Simulation summary

BLYP gives a Zn-for-Al substitution (next to 1 As and 3 P) in ordered AlP0.5As0.5 in R3m (biaxially strained by +4.5% in the (0001) plane ({111} in cubic notation), substituted fraction 1/14) (remark: doubtful: it includes the strain energy of another functional's geometry) a substitution energy of 1.70 eV.

DFT-PBE gives InAl3N2P2 in Pm a cell volume per atom of 16.6 Å^3/atom.

AM05 gives the (100) surface of CsVAs2Te7 in C2 (15.9 Å film) a total magnetic moment per atom of 0.12 Bohr magnetons per atom.

PBE+D3(BJ) gives Sb4SeS3Te2 in Pm a volumetric mass density of 5.763 g cm⁻³, a mean nearest-neighbour (NN) spacing of 2.815 angstrom, a lattice constant a of 6.991 angstrom, a b of 4.034 angstrom, a lattice parameter c of 9.654 angstrom and a β angle of the conventional unit cell of 103.8 °.